First-principles data

Crystal, Symmetry, Case, Functional, Remark, Mean density of states in a window of roughly ±0.2 eV centred on EF [states/eV per atom]
Pt3Cu2In, Cmmm, "(010) surface, 12.1 Å film", HSE06, -, 0.272
Li2NbF6 (10-10) surface, P-31m, 12.8 Å thin film, r2SCAN, -, 1.469
Y3Pd2Sn3, P-62m, -, PBEsol, -, 0.512
CaRhSn2 (001) surface, Cmcm, 3.7 Å thin film, LDA, -, 1.099
Nb5C2 (110) surface, C2/c, 10.0 Å thin film, TASK, -, 0.466
Hf3Pd2NiGaAl2, -, "slab model of the (010) surface, thickness ≈ 12 Å, indexed as {10-10} in the underlying hexagonal cell", MGGAC, -, 0.556
Y3Pt2PdIn2Sn (010) surface, Amm2, 6.6 Å thin film, r2SCAN, doubtful, 0.865
Ta5Ru, C2/m, -, PBEsol, -, 0.673